{"compound": "La at the Σ5 (210)[001] symmetric tilt grain boundary in bcc Mo", "system": "one solute atom per 0.89 nm²", "method": "RPBE", "remark": "only its sign in r2SCAN was checked against measurements", "Rice-Wang change in the work of separation per solute atom (negative if embrittling) (solute at its most stable site on either fracture surface) [eV]": -3.15}